DFT results

Calculations on 4H-SnS2 (space group P6_3mc, hexagonal) with HSE06+D3 yield an absorption edge at α = 10 μm⁻¹ of 3.712 eV, a reflectance (589 nm) of 20.40 %, a n(589 nm) of 2.648, an optical constant k at λ = 589 nm of 0.000, a n(193 nm) of 2.859 and an optical constant k at λ = 193 nm of 1.887. In the lab, SnS2 (P-3m1) shows a refractive index of 2.85 (in the basal plane).